When F substituting for O (next to 3 Na, 2 Ni and 1 Pb) in Na2NiPbO4 (P2/m) (6.25% F) is calculated with PBEsol+DMFT, the largest screened d-shell local moment in the paramagnetic phase is 1.894 μ_B and the largest instantaneous d-shell magnetic moment is 1.925 μ_B.